When Ru2Ta16C9 (C2/m) (short dopant–dopant distance) is calculated with HSEsol (remark: doubtful: it includes the strain energy of another functional's geometry), the pair interaction energy E_int (negative values indicate attraction) is 0.258 eV.

When Nb2Pt2S7Br (Cm) (far pair) is calculated with HISS (remark: doubtful: it includes the strain energy of another functional's geometry), the pair interaction energy E_int (negative values indicate attraction) is 1.472 eV.

When Ga2Rh18La3Si10 (C2) (long dopant–dopant distance) is calculated with rev-vdW-DF2 (remark: doubtful: it includes the strain energy of another functional's geometry), the pair interaction energy E_int (negative values indicate attraction) is 0.048 eV.

We ran r2SCAN+SOC on Ta2Y5LaO14 (C2/m) (long dopant–dopant distance) (remark: doubtful: it includes the strain energy of another functional's geometry) and found that its pair interaction energy E_int (negative values indicate attraction) is -0.031 eV.

When Ca2Au4SO7 (C2) (far pair) is calculated with optB86b-vdW (remark: doubtful: it includes the strain energy of another functional's geometry), the pair interaction energy E_int (negative values indicate attraction) is 0.132 eV.

When V7PbAl4C4 (P-6m2) (middle pair) is calculated with PET-OMAD-S (machine-learned potential), the pair interaction energy E_int (negative values indicate attraction) is 0.181 eV.

We ran r2SCAN meta-GGA on Al2In5CdSb8 (C2) (short dopant–dopant distance) (remark: doubtful) and found that its pair interaction energy E_int (negative values indicate attraction) is 0.085 eV.

When SnBGe10 (P1) (short dopant–dopant distance) is calculated with PET-OMAD-S (machine-learned potential), the pair interaction energy E_int (negative values indicate attraction) is 0.083 eV.

When ordered Ag2BiSbTe0.5Se3.5 (P1) (short dopant–dopant distance) is calculated with r2SCAN meta-GGA (remark: doubtful: the reference from which the result counts may be unsound), the pair interaction energy E_int (negative values indicate attraction) is 0.067 eV.

We ran PET-MAD-S 1.6 (machine-learned potential) on ordered Hf0.5Ti0.5Al1.875Ga0.125 (Cm) (long dopant–dopant distance) and found that its pair interaction energy E_int (negative values indicate attraction) is -0.019 eV.

We ran PET-OMAD-S (machine-learned potential) on SnAl7Ag8 (R-3m) (middle pair) and found that its pair interaction energy E_int (negative values indicate attraction) is -0.127 eV.

When Bi8In7Hf (C2) (long dopant–dopant distance) is calculated with vdW-DF-cx (remark: doubtful: it includes the strain energy of another functional's geometry), the pair interaction energy E_int (negative values indicate attraction) is -0.171 eV.

When Ga13Si2Al5B5As25 (P1) (long dopant–dopant distance) is calculated with r2SCAN meta-GGA (remark: doubtful: it includes the strain energy of another functional's geometry), the pair interaction energy E_int (negative values indicate attraction) is 0.246 eV.

When Ti7AgZn6O21 (P1) (middle pair) is calculated with PBEsol+U (remark: doubtful: it includes the strain energy of another functional's geometry), the pair interaction energy E_int (negative values indicate attraction) is -0.191 eV.

When Al3Co5ZnSi6 (C2/m) (middle pair) is calculated with SevenNet-l3i5 (machine-learned potential), the pair interaction energy E_int (negative values indicate attraction) is -0.540 eV.

When Hg3Zn12S3As2Se10 (Cm) (far pair) is calculated with HSE06 hybrid DFT (remark: doubtful: it includes the strain energy of another functional's geometry), the pair interaction energy E_int (negative values indicate attraction) is -0.276 eV.